Simulation summary

r2SCAN meta-GGA run on orthorhombic PtMn₃ in Pmmn, no. 59 finished: resistivity times mean free path along worst axis = 58.9 ×10⁻¹⁶ Ω m²
r²SCAN+rVV10 run on YZrSb2 in R-3m finished: band centre from the Fermi level (filled shells, Sb 5p) = -3.19 eV
r2SCAN meta-GGA run on cubic AlCuPtHf in F4̄3m, no. 216 finished: states at Fermi level with spin-orbit coupling = 0.32 per eV per atom, cohesive energy with spin-orbit coupling = 5.45 eV/atom
r2SCAN meta-GGA run on orthorhombic IrMg₂B₆ in Pbam, no. 55 finished: calculated band gap with spin-orbit coupling = 0.00 eV